| Compound | Case | Method | Average bond distance between Pb and the amine N of the ligand [angstrom] | Mean coordination bond length ⟨Pb–O(carboxyl)⟩ [angstrom] | Mean lead–oxygen distance for coordinated OH⁻ [angstrom] | d_avg(Pb–OH₂) [angstrom] | Number of solute–H···OH₂ hydrogen bonds to the outer waters | Number of H-bonds accepted from outer-shell waters |
|---|---|---|---|---|---|---|---|---|
| aqueous [Pb(C2H4NO2)(OH)(H2O)] | seesaw, singlet, ligand bound by 1 amine N and 1 carboxyl O; ligand, in any protonation state: glycinate | B3LYP-D4/C-PCM with 12 explicit outer waters | 2.497 | 2.510 | 2.273 | 2.624 | 4 | 5 |